Computed values

* reactant complex of the gas-phase reaction CoCp(CO) + B(OH)(OSiH3)2 → CoH(OB(OSiH3)2)Cp(CO), triplet; second reactant: a molecular model of boron's hydroxyl; surface modeled: silica: ωB97X-D3(BJ) net spin population on the first reactant fragment 1.91
* exchange reaction MoF6(g) + Al(CH3)2Cl(g) → MoClF5(g) + Al(CH3)2F(g): r2SCAN-D4//ωB97X-D3(BJ) (remark: not checked against measurements) reaction enthalpy ΔHr (298 K) 5.6 kJ mol⁻¹
* (101) surface of α-cristobalite SiO2 with 4.9 Q³ silanols per nm², reaction O-Si(OEt)3* + H → O-Si(OEt)2(OCHMe)* + H2 (hydrogen abstraction by a radical; following O-H* + Si(OEt)4 → O-Si(OEt)3* + EtOH; the grafted Si is bonded to one O of the surface), 1.63 nm² surface cell: rev-vdW-DF2//r2SCAN+rVV10 (remark: not checked against measurements; no other adsorption site was searched) pre-reaction adsorption energy (negative = energetically favorable) -0.03 eV
* (111)-oriented CoSi2 with a bare surface ending in the atomic planes Si, Co, Si, surface Si atom (bonded to H, 3 Co and 3 Si; level with the adsorbate-free surface's top heavy atom) beside reacted SiHMe3 (split into C3H9Si (on Co) and H (on Co and Si)), surface coverage 0.91 nm⁻²: r2SCAN+rVV10 (remark: other products may be lower) r(Si-H) 1.71 angstrom, minimum bond distance r_min(Si–Co) 2.21 angstrom, distance from Si to its farthest bonded Co neighbor 2.24 angstrom, internuclear distance of the silicon-silicon bond 2.60 angstrom
* SiBrI2_ads → SiBrI_ads + I_ads on silicon-terminated Mo3Si(110): optB88-vdW//rev-vdW-DF2 (remark: not checked against measurements) reaction energy with each species adsorbed separately 0.08 eV
* F interstitial in amorphous In-Ga-Zn-O (In:Ga:Zn = 5:1:6), charge -1, as a fluoride ion, with F bonded to Zn at 1.98 Å, In at 2.14 Å, Zn at 2.29 Å: DFT-r2SCAN (remark: a learned potential made the glass) wavenumber of the highest harmonic normal mode of the defect in a frozen host 431 1/cm, Bader effective charge of that F -0.79 e
* amorphous oxide of In and Zn in the atomic ratio 2:1, H atom (of a hydroxyl; nearest O at 0.991 and 1.77 Å; its O has In at 2.17 Å (which has 5 O), In at 2.19 Å (6 O)) at interstitial H (charge +1; as a hydroxyl; nearest metals In at 2.4 Å, In at 2.7 Å, In at 2.8 Å, In at 2.9 Å and In at 3.3 Å): LAK on r2SCAN geometries (remark: such values missed their lab check, which had only other elements; a learned potential made the glass) quadrupolar coupling C_Q(²H) 0.218 MHz, EFG asymmetry parameter η 0.10
* interstitial O in amorphous InGaZnO4 (cooled at 3 K/ps), at a site where it rests at charge 0 as a peroxide ion, with O bonded to Ga at 1.89 Å, Zn at 2.01 Å, Ga at 2.27 Å, and O bonded to Ga at 1.96 Å, Zn at 2.26 Å, Fermi level at the conduction band minimum, against ½O2: HISS (remark: a learned potential made the glass; not checked against measurements, and a related check on crystals missed; a single hole may be bound too weakly; one site in one model) formation energy of the defect in the -1 charge state -0.43 eV
* zinc-blende ZnS(110), with one H2S for each top Zn, a third of them split into SH and H, reaction S-H* + Hf(NMe2)4 → S-Hf(NMe2)3* + HNMe2 (first ligand exchange), surface cell area 1.22 nm²: ωB97M-V//r2SCAN+rVV10 (remark: not checked against measurements; the reference surface relaxed to a lower form) ΔE_ads before reaction (negative if bound) -0.90 eV, net reaction energy including product desorption, from separated reactants to separated products -1.48 eV, E_rxn at the most stable site found (separated products vs. separated reactants) -1.56 eV, E(adsorbed products) − E(separated reactants), before desorption -2.26 eV, energy cost of desorbing the gaseous product from the surface 0.78 eV
* V_C near SiO2/4H-SiC on the polar (0001) and (000-1) faces, 0.6 Å into 4H-SiC from interface 2 (C face, (000-1), 4H-SiC/SiO2), site bonded to 4 Si: DFT-HSE06 (remark: one site in one model; this method missed its lab check) isotropic HFCC (29Si) of the atom with the largest spin population, charge state -1 -384.3 MHz
* Si–N bond cleavage in Si(OH)3-NH2 (silicon nitride cluster model) via acid hydrolysis with aqueous H3O⁺, with 3 extra explicit water molecules and 1 M etchant, via an associative route: ωB97M-V/C-PCM//B3LYP-D4 (remark: this method missed its lab check; ωB97M-V's Si-N barriers are far below those from measured etch rates) ΔG‡ at 25 °C (maximum rise in G from the reactants or any prior minimum) 29.2 kJ mol⁻¹, log10(k_Eyring/s⁻¹) per bond at 25 °C with 1 mol/L etchant 7.7
* 5-layer stack of H-MoTe2 in AbA BcB CaC AbA BcB stacking, stacking listed bottom to top, anions in uppercase: optB86b-vdW (remark: not checked against measurements) difference in mean electrostatic potential at the atomic sites (layer 2 minus layer 1, counted from the bottom) -46.8 mV, difference in mean electrostatic potential at the atomic sites (layer 3 minus layer 2, counted from the bottom) -57.4 mV, difference in mean electrostatic potential at the atomic sites (layer 4 minus layer 3, counted from the bottom) -57.4 mV, difference in mean electrostatic potential at the atomic sites (layer 5 minus layer 4, counted from the bottom) -63.9 mV
* diffusion of the Al vacancy along the coincidence interface of RuAl(110) with Ta-terminated WC-type TaN(0001), 6:10 coincidence cell, rotation angle 24.7°, TaN strained by 1.6% and -0.5%: DFT-r2SCAN (remark: this method missed its lab check; an idealized interface; not relaxed in its magnetic state) lowest-direction migration energy relative to bulk 0.41 eV, migration barrier in the easiest direction minus the bulk's, plus the segregation energy -0.62 eV
* wurtzite GaN, Au dopant on a Ga site, overall spin moment 1 μB when the defect charge is -1, 0 μB when it is -2: DFT-r2SCAN (remark: such values missed their lab check) PL FWHM (0 K, hole capture, initial charge -2) 0.33 eV
* bare cubic TaN(100), distorted, C atom (in CH3; bonded to 3 H, and to Ta of the surface; one of 2 alike) of reacted InMe3 (split into CH3In (on Ta) and 2 × CH3 (on Ta)), coverage 0.65 per nm²: r2SCAN+rVV10 (remark: the thin slab distorts; the surface is metastable, as it has a lower form; other products may be lower) r(C-H) 1.10 angstrom, C–Ta(surf) bond length 2.23 angstrom, height h above the top non-H atom of the adsorbate-free slab 1.7 angstrom
* cubic In2O3, missing O atom, charge +1, spin 1/2, about C1 symmetry, nucleus: In with 5 O at 2.11 to 2.16 Å, 4.06 Å from the atom with the most spin: r2SCAN on HSE06 geometries (remark: probably depends on the cell's size; the isotropic part lacks core polarization) indium-115 isotropic HFC constant 634 MHz, ¹¹⁵In anisotropic HF coupling A_aniso (A∥ = A_iso + 2A_aniso) 11.8 MHz
* sapphire (Al2O3), P dopant on an O site, orientationally averaged, 1×10²⁰ cm⁻³ defects in the +5 charge state, P displaced on relaxation into an interstitial–vacancy-like pair, without phonon–carrier scattering: r2SCAN + T-matrix and Boltzmann transport (remark: this method missed its lab check on dopants that give free carriers; the defect's scattering is probably a little low) relative decrease in lattice thermal conductivity κL at room temperature 40 %, added lattice thermal resistivity Δ(1/κL) at room temperature 17 m K/kW
* zircon-type O4SiZr, missing O atom, in the q = +2 charge state: DFT-r2SCAN (remark: such values missed their lab check; the frozen core may make Si's shifts 10 to 20% too large) Si 2p XPS binding energy shift from the pristine host (initial-state approximation, one atom 2.5 Å away from the defect center) 0.92 eV, Si 2p XPS binding energy shift from the pristine host (initial-state approximation, one atom 3.3 Å away from the defect center) 0.62 eV
* Dy2O3 (Ia-3, #206), W dopant on a Dy site, at the 8a Wyckoff position with 6 O nearest neighbours, average distance 2.28 Å: DD-RSH-CAM (remark: spin-orbit coupling matters here, and is left out; less sure for a partly filled d or f shell; the host's gap may be too wide) (-1/0) level relative to the valence band maximum 6.55 eV, (-1/0) level's depth below the conduction band minimum 0.18 eV
* hexagonal La2O3, diffusion of interstitial Ru, path: the lowest for long-range travel within one plane, charge +1: DFT-PBEsol (remark: not checked against measurements) migration barrier 2.21 eV, activation volume for migration (positive when the barrier increases with pressure) 15.8 Å3
* gaseous AlF3(thf), name: trifluoro(tetrahydrofuran)aluminium: binary-encounter-Bethe (BEB) theory on Hartree-Fock orbitals with an ωB97M-V threshold (remark: not checked against measurements) total electron ionization cross section at 12 eV 0.0124 Å², total electron ionization cross section at 15 eV 0.306 Å², total electron ionization cross section at 20 eV 2.47 Å², total electron ionization cross section at 30 eV 7.33 Å², total electron ionization cross section at 50 eV 12.4 Å², total electron ionization cross section at 70 eV 14.2 Å²
* NH3 adsorbed on Si(100)-(2×1), with one Br on each dimer atom, coverage 0.85 per nm², intact: CCSD(T)-corrected RPA+rSE//r2SCAN+rVV10 (remark: not checked against measurements) adsorption energy E_ads (negative = exothermic) -0.18 eV
* surface reaction WOCl3_ads → WOCl2_ads + Cl_ads on single-crystal W(110): harmonic transition-state theory on RPBE//rev-vdW-DF2 (remark: further bonds break past the saddle) log₁₀ of the forward rate constant kf (s⁻¹) at 200 °C 7.4, log₁₀ of the forward rate constant kf (s⁻¹) at 300 °C 8.3, log₁₀ of the forward rate constant kf (s⁻¹) at 400 °C 9.0, log10 of the reverse rate coefficient in s⁻¹ per surface site at 300 °C, for unit coverages of the reacting species 5.2
* amorphous oxide of In and Ga in the atomic ratio 1:2, Ga atom (bonded to 5 O and 1 H; to 5 O without the defect; 2.08 Å from the defect) at interstitial H (charge -1; as H on metal; nearest metals Ga at 1.5 Å, Ga at 2.1 Å, In at 2.8 Å, Ga at 2.8 Å and In at 2.9 Å): HSE06 on r2SCAN geometries (remark: such values missed their lab check; a learned potential made the glass; usually not the lowest form at this charge) ⁷¹Ga QCC (C_Q) 20.4 MHz
* polar orthorhombic Hf0.5Zr0.5O2 (space group 29) with cation-site Al at 6.25% and compensating O vacancies on 1.56% of the O sublattice, coherently strained (111) film, 0% biaxial, disorder represented by one Hf15Zr15Al2O63 quasirandom cell, single ferroelectric domain, 1-axis long, 3-axis parallel to the fluorite-referenced polarization: DFT-r2SCAN (remark: not checked against measurements) C44 73 GPa, C55 56 GPa, C66 96 GPa
* H interstitial near the m-HfO2(001)/a-SiO2 interface, on the a-SiO2 side, 3.2 Å from interface 2, bonds: 1 O at charge +1, 1 Si at charge -1: DFT-HSE06 (remark: one site in one model; its depth differs with its charge) total spin moment in charge state -1 0.00 μB, distance from the H atom to its nearest bonded neighbor, Si, in the -1 charge state 1.48 angstrom, partial charge of the hydrogen atom from intrinsic atomic orbitals, charge state -1 -0.23 e
* otherwise clean 2×1-reconstructed Si0.75Ge0.25(001), reaction Cl* + H* → HCl(g) (recombinative desorption) at the two atoms of one dimer (Si-Cl and Si-H), surface cell area 2.41 nm²: rev-vdW-DF2//r2SCAN+rVV10 (remark: r2SCAN+rVV10 missed its lab check on barriers; a higher saddle may lie on the way; one random arrangement of the alloy; the saddle may be that of another motion; the surface rearranged as it relaxed) activation energy 2.31 eV, Ea,rev (from an intermediate) 0.60 eV, Ea,overall incl. desorption (largest energy increase from any state to a later one) 2.60 eV
* bare (0001) face of beta-Si3N4, surface Si atom (bonded to 3 N, and to C of the adsorbate; 0.3 Å below the adsorbate-free surface's top heavy atom) beside the adsorbed product of the step SiMe3(NMe2) → SiMe3* + NMe2*, surface coverage 0.67 nm⁻²: r2SCAN ΔSCF on r2SCAN+rVV10 geometries (remark: its lab check passed, but had no case like this; the surface is metastable, as it has a lower form; the product may have lower forms) Si 2p3/2 XPS binding energy referred to the vacuum level of the surface before adsorption and calibrated to a single measured peak 107.27 eV, Si 2p3/2 CLS relative to the substrate component 0.46 eV, initial-state contribution to the substrate-referenced silicon 2p3/2 binding-energy shift 0.58 eV, final-state relaxation term in BE(Si 2p3/2) − BE(substrate Si 2p3/2) -0.12 eV
* 4L MoS2 (AbA/BcB/CbC/BaB), stacking listed bottom to top, anions in uppercase: HSE06 on r2SCAN+rVV10 geometries (remark: not checked against measurements) E_VBM(Γ) − E_vac (top side) -5.832 eV, layer 1 contribution to the VBM (layers counted from the bottom) 8 %, layer 2 contribution to the VBM (layers counted from the bottom) 35 %, layer 3 contribution to the VBM (layers counted from the bottom) 43 %, layer 4 contribution to the VBM (layers counted from the bottom) 15 %, E_CBM(K) − E_vac (top side) -4.312 eV
* SiH3(NMe2) adsorbed on bare NiAl(110), coverage 1.08 per nm², intact: rev-vdW-DF2 shortest Si(adsorbate)-Ni(surface) bond length 2.28 angstrom
* polar orthorhombic (Pca21) ZrO2 with La on 6.25% of the cation sites and Ta on 6.25% of the cation sites, stress-free, one quasi-random Zr28La2Ta2O64 cell, uniform polarization reversal with oxygen crossing the cation planes, through Pbcm: HSE06 on r2SCAN+rVV10 geometries computed Eg (at the transition state) 5.14 eV
* amorphous mixed oxide of indium, gallium and zinc in the atomic proportions 5:1:3, O atom (bonded to 2 In and 1 Zn; to 3 In and 1 Zn without the defect; 2.45 Å from the defect) at interstitial H (charge -1; as H on metal; nearest metals Zn at 1.7 Å, In at 1.7 Å, Zn at 2.5 Å, In at 3.1 Å and In at 3.3 Å): LAK on r2SCAN geometries (remark: such values missed their lab check; a learned potential made the glass; usually not the lowest form at this charge; the sign means little, as η is near 1) ¹⁷O C_Q 3.16 MHz